{"compound": "PbMn2F6", "space_group": "Pmn21", "method": "r²SCAN+U", "maximum on-site magnetic moment [μ_B]": 4.22, "magnetic polarization J [T]": 0.00, "magnetic energy difference ΔE = E_other − EFM (lowest-energy other order) [meV per magnetic atom]": -23}
{"compound": "Sn2S14P4", "space_group": "I4/mmm, No. 139", "method": "r²SCAN+rVV10", "remark": "the magnetic order is undecided", "maximum on-site magnetic moment [μ_B]": 0.40, "magnetic polarization J [T]": 0.04, "magnetic energy difference ΔE = E_other − EFM (lowest-energy other order) [meV per magnetic atom]": 0.0}
{"compound": "AuPd2Ni2", "space_group": "P-3m1, No. 164", "method": "r2SCAN", "maximum on-site magnetic moment [μ_B]": 1.06, "magnetic polarization J [T]": 0.00, "magnitude of the spin polarisation P at the Fermi energy [%]": 0.00, "magnetic energy difference ΔE = E_other − EFM (lowest-energy other order) [meV per magnetic atom]": -9}
{"compound": "NiMnP", "space_group": "P-62m, No. 189", "method": "r2SCAN", "maximum on-site magnetic moment [μ_B]": 3.24, "magnetic polarization J [T]": 0.00, "magnitude of the spin polarisation P at the Fermi energy [%]": 0.00, "magnetic energy difference ΔE = E_other − EFM (lowest-energy other order) [meV per magnetic atom]": -56}
{"compound": "Fe3O2F5", "space_group": "P2_1/c, No. 14", "method": "r²SCAN+U", "maximum on-site magnetic moment [μ_B]": 3.89, "magnetic polarization J [T]": 0.00, "magnetic energy difference ΔE = E_other − EFM (lowest-energy other order) [meV per magnetic atom]": -211}
{"compound": "InY3BaSi2", "space_group": "Pmmm, No. 47", "method": "r2SCAN", "remark": "the magnetic order is undecided", "maximum on-site magnetic moment [μ_B]": 0.17, "magnetic polarization J [T]": 0.00, "magnitude of the spin polarisation P at the Fermi energy [%]": 0.00, "magnetic energy difference ΔE = E_other − EFM (lowest-energy other order) [meV per magnetic atom]": -20}
{"compound": "Co2Mo2Zr3Si2", "space_group": "P4/nmm, No. 129", "method": "r2SCAN", "remark": "the magnetic order is undecided", "maximum on-site magnetic moment [μ_B]": 1.61, "magnetic polarization J [T]": 0.19, "magnitude of the spin polarisation P at the Fermi energy [%]": 25, "magnetic energy difference ΔE = E_other − EFM (lowest-energy other order) [meV per magnetic atom]": 0.0}
{"compound": "SnFeMnSe3", "space_group": "P4/nmm, No. 129", "method": "r²SCAN+rVV10", "maximum on-site magnetic moment [μ_B]": 3.94, "magnetic polarization J [T]": 0.00, "magnetic energy difference ΔE = E_other − EFM (lowest-energy other order) [meV per magnetic atom]": -300}
{"compound": "MnLiK2H6", "space_group": "Fm-3m, No. 225", "method": "r2SCAN", "maximum on-site magnetic moment [μ_B]": 3.10, "magnetic polarization J [T]": 0.38, "magnitude of the spin polarisation P at the Fermi energy [%]": 100, "magnetic energy difference ΔE = E_other − EFM (lowest-energy other order) [meV per magnetic atom]": 60}
{"compound": "GaCoCr2", "space_group": "P2/m, No. 10", "observed": "GaCoCr2 (phase not stated): saturation magnetisation = 0.0528 T (possibly incomplete atomic order)", "method": "r2SCAN", "maximum on-site magnetic moment [μ_B]": 3.10, "magnetic polarization J [T]": 0.00, "magnitude of the spin polarisation P at the Fermi energy [%]": 0.00}
{"compound": "Al3CoMn2", "space_group": "C2/m, No. 12", "method": "r2SCAN", "maximum on-site magnetic moment [μ_B]": 3.09, "magnetic polarization J [T]": 0.00, "magnitude of the spin polarisation P at the Fermi energy [%]": 0.00, "magnetic energy difference ΔE = E_other − EFM (lowest-energy other order) [meV per magnetic atom]": -44}
{"compound": "GaInNi2O5", "space_group": "C2/m, No. 12", "method": "r²SCAN+U", "maximum on-site magnetic moment [μ_B]": 1.68, "magnetic polarization J [T]": 0.00, "magnetic energy difference ΔE = E_other − EFM (lowest-energy other order) [meV per magnetic atom]": -64}